First-principles data

DFT-r2SCAN predicts that Ba2YTaO6 (barium yttrium tantalate) in I4/m has a calculated density of 7.05 g/cm^3, an E_hull (compound itself excluded from the hull) of -85 meV/atom and a cohesive energy of the solid of 6.80 eV per atom. RPA, on RPBE's structures predicts that the (111) surface of Ag (silver) (sites: 1) has a S adsorption energy (RPA) of -0.41 eV.